Simulation summary

(1̄11) surface of monoclinic HfO₂, hydroxylated with 2.3 terminal and 2.3 bridging OH groups per nm², after exchange of OH for F at 3.1 per nm², recoil ejection of HfF from the surface, E_kick = 22.49 eV away from the surface along its normal, on HfF as a whole incl. bridging ligands, single run, 6 Hf-O and 1 F-Hf anchoring bonds, Hf 2.66 Å below the topmost atom, 1.31 nm² cell, 0 K, fragment tracked as kicked atoms with attached ligands, dissociated ones removed by r²SCAN molecular dynamics (remark: may be off, as the trajectory didn't conserve energy well) → rise of the leaving fragment at t = 259.3 fs 6.51 Å